r2SCAN predicts that orthorhombic CuInHfS4 in Imma, No. 74 has an enthalpy of formation of -1.11 eV atom⁻¹. r2SCAN + SOC gives rhombohedral RbKTi4(PO4)6 in R-3, No. 148 a valence-band spin-splitting energy of 0.00 meV, a valence-band spin-splitting coefficient α of 0.00 eV Å, a spin splitting ΔCB of 0.00 meV and a spin-splitting strength α in the conduction band of 0.00 eV Å.